Compound & Case & Functional & Remark & Result \\
\hline
B-N bond hydrolysis of B(OH)$_2$-NHBH$_2$ (BN cluster model) in water & in neat water with 3 additional explicit waters, associative route & PBE0-D3(BJ)/SMD//B3LYP-D4 & this method missed its lab check; a structure keeps a stray imaginary mode & free energy of intermediate 1 (adduct) at 25 °C with respect to the separated reactants 42.5 kJ mol⁻¹ \\
combined attack of HF and H$_3$O⁺ on an In(OH)$_2$(H$_2$O)-OIn(OH)$_2$(H$_2$O) cluster representing In$_2$O$_3$ with In–O bond rupture in aqueous medium & 3 extra explicit H2O, [preassociated etchant] = 1 M, via initial coordination of the entering group to the metal & PBE0-D3(BJ)/SMD//B3LYP-D4 & this method missed its lab check; a structure keeps a stray imaginary mode; includes the metal's uptake of water; the metal may hold too few waters; forms with a further bridge, which can be much lower, were left out & relative free energy ΔG of IM1 at 25 °C (bond still intact, new ligand other than water at the metal centre, separated reactants taken as zero) -123.5 kJ mol⁻¹ \\